Computed values

| compound | space group | case | theory | relative coherence contribution to the lattice thermal conductivity at 300 K (BTE, machine-learned potential) [%] | fractional four-phonon scattering rate Γ_4/Γ_tot of heat-carrying phonons at 300 K from the Boltzmann transport equation (BTE) using an ML interatomic potential [%] | phonon mean free path at 50% cumulative lattice thermal conductivity at 300 K (BTE, machine-learning potential) [nm] |
|---|---|---|---|---|---|---|
| AlKSe2 | C2/c, no. 15 | temperature: 300 | Boltzmann equation in PET-MAD, on a structure that the potential relaxed and DFT didn't | 16 | 17 | 3.2 |